Bi substituting for Te (site 4 of 4) in Ge8SSe3Te4 (Pm) (1 in 8) was studied in HSE, where its calculated maximum gap around the Fermi energy equals 0.522 eV and its calculated highest occupied to lowest unoccupied eigenvalue gap equals 0.000 eV.
a tetragonal Gd2O2Te(101) slab (No. 139) (3.7 Å slab) was studied in PBEsol+SOC, where its IP equals 3.43 eV.
The (10-10) surface of V2Mo3Cr4 (P-3m1) (14.5 Å film) was studied in SCAN+rVV10, where its DOS near EF (about ±0.2 eV) equals 0.641 states/eV per atom.
Within MGGAC, an orthorhombic BaGa2Al4(100) slab (No. 65) (9.0 Å slab) is found to have a calculated bandgap of 0.00 eV.
Within r2SCAN+rVV10, ScZr2NbC4 (Imma) is found to have a DOS near EF (about ±0.4 eV) of 0.167 states/eV per atom.
Cd substituting for Al (site 1 of 3) in Ru7CuAl6 (P4/mmm) (8.33% Cd) was studied in HISS, where its DOS near EF (about ±0.4 eV) equals 0.614 states/eV per atom.
Within rVV10, As substituting for Te (site 4 of 4) in TaV3Te8 (P-6m2) (1 in 24) is found to have a substitution energy of 0.48 eV.
A neutral vacant Ga site (Va_Ga) (13-fold site) in orthorhombic HfV6Ga6 (No. 71) (26 atoms per supercell, pure elements as reference) was studied in MACE-MPA-0 (machine-learned potential), where its formation energy equals 2.74 eV.
Within SevenNet-0 (machine-learned potential), the (100) surface of HfMoGe (Pnma) (7.0 Å film) is found to have a specific surface energy of 2.32 J/m2.
Within SOGGA, Ag substituting for Pd in Sc4RhPd2Ga (R-3m) (1 in 8) (remark: doubtful: it includes the strain energy of another functional's geometry) is found to have a substitution energy of 1.12 eV.
Within PET-OMAD-S+D3(BJ) (machine-learned potential), a tetragonal ordered CdS0.5Se0.5(110) slab (No. 122) (4.2 Å slab) is found to have a specific surface energy of 0.53 J/m2.
A neutral vacant Al site (Va_Al) in monoclinic Zr6AlC4 (No. 11) (44 atoms per supercell, pure elements as reference) was studied in HSE (remark: doubtful: it includes the strain energy of another functional's geometry), where its formation energy equals 2.39 eV.